r²SCAN predicts that NaLiGd2O4 (P2/c) has a net spin moment of 0.00 Bohr magnetons per atom. r²SCAN predicts that ReBe2 (Fd-3m) has a net spin moment of 0.00 Bohr magnetons per atom. r²SCAN predicts that NaLaHf2S6 (C2/m) has a net spin moment of 0.00 Bohr magnetons per atom. r²SCAN+U+rVV10 predicts that CrRuBr6 (P2/m) has a net spin moment of 0.00 Bohr magnetons per atom. r²SCAN predicts that KCuFe2S4 (I-4m2) has a net spin moment of 0.00 Bohr magnetons per atom. r²SCAN predicts that NaVF6 (R-3) has a net spin moment of 0.00 Bohr magnetons per atom. HSE predicts that AgInAt4 (I-4) has a net spin moment of 0.00 Bohr magnetons per atom. r²SCAN+rVV10 gives lanthanum orthoniobate (I4_1/a) a net spin moment of 0.00 Bohr magnetons per atom. r²SCAN predicts that lanthanum copper oxide (P4/nmm) has a net spin moment of 0.00 Bohr magnetons per atom. r²SCAN gives Sr3BiI3 (R-3c) a net spin moment of 0.00 Bohr magnetons per atom. r²SCAN+rVV10 predicts that Rb2Y2SnSe5 (P21/m) has a net spin moment of 0.00 Bohr magnetons per atom. r²SCAN+D4 predicts that Hg9O8Cl2 (P-1) has a net spin moment of 0.00 Bohr magnetons per atom.